Computed values

Crystal  Symmetry  Case  Method  Remark  Result  experiment
tetragonal CsK2OI  P4/mmm  -  DFT-HSE06  -  formation enthalpy -1.3 eV/atom  -
tetragonal ScKTe2 (scandium potassium telluride)  P-421m  -  DFT (LDA)  -  average volume per atom 31 Å^3/atom  -
monoclinic Mg2CdZnO4 (magnesium cadmium zinc oxide)  Cm  +1% biaxial strain in the (001) plane, other dimensions held  MACE-MPA-0+D3(BJ) (machine-learned potential)  -  E_strained − E_unstrained 1.876 meV atom⁻¹; average in-plane stress (tensile positive) 2.254 GPa  -
MgCd2Zn3O6  P3m1  -  MN15-L  -  harmonic mean of the directional hole effective masses 0.526 m_e  -
cubic Mg2Rh6C (magnesium rhodium carbide)  Fm-3m  -  DFT-PBEsol  -  electronic density of states near the Fermi level (within about 0.2 eV) 0.696 states/eV per atom; arithmetic mean of the Voigt and Reuss shear moduli 99.20 GPa; Young's modulus (Voigt–Reuss–Hill average) 258.1 GPa; elastic modulus C11 316.2 GPa; elastic modulus C12 166.3 GPa; elastic modulus C44 119.7 GPa  -
monoclinic Zn3CdS3Te  Cm  -1.5% uniaxial strain along [100]  Stillinger-Weber (force field)  -  average volume per atom 23 Å^3/atom  -
orthorhombic SiH3Br  Cmc21  at 2 GPa  TASK  -  theoretical energy gap 6.4 eV  -
orthorhombic Ti3W3Si4 (titanium tungsten silicide)  Amm2  -  GAM  doubtful: it includes the strain energy of another functional's geometry  formation enthalpy -0.8 eV/atom  -
rhombohedral CuRb5SbAs  R3m  -  rev-vdW-DF2  -  compression modulus 16 GPa  -
BeMg3Se2Te2  Pmm2  -  r²SCAN+D3(BJ)  without LO-TO splitting  ω_max(Γ) 461 cm^-1  -
orthorhombic V2CuS4 (vanadium copper sulfide)  Imm2  at 10 GPa  HSEsol  -  theoretical energy gap 0.0 eV  V2CuS4 (spinel, Fd-3m) at ambient pressure: band gap 0 eV (a metal, no gap)
HgZn3SeTe2S  Pm  -  Stillinger-Weber (force field)  -  arithmetic mean of the Voigt and Reuss shear moduli 27.34 GPa; Young's modulus (Voigt–Reuss–Hill average) 72.76 GPa; maximum zone-centre vibrational frequency of the computational cell 417.0 cm^-1; energy relative to the composition-weighted average of HgZn3SeTe3 and HgZn3SeS3 in their Pmm2 forms 14.37 meV atom⁻¹; VRH Poisson's ratio 0.331; longitudinal sound speed in the polycrystalline material 4.200 km s⁻¹  -
cubic Sc-Ir-Zn compound Sc2IrZn  Fm-3m  -  DFT-HSE06  -  theoretical energy gap 0.0 eV  -
orthorhombic Li2GeSe3  Imm2  -  DFT-r2SCAN  without LO-TO splitting  ω_max(Γ) 363 cm^-1  -
monoclinic GaIn3P3As  Cm  +2.4% biaxial strain in the (001) plane, other dimensions held  PET-MAD-S 1.6 (machine-learned potential)  -  lowest optical-branch frequency at the BZ center (negative for an imaginary mode) 57.64 cm^-1  -
trigonal Ca2CdO3 (calcium cadmium oxide)  P-3m1  -  DFT-PBEsol  without LO-TO splitting  ω_max(Γ) 490 cm^-1  -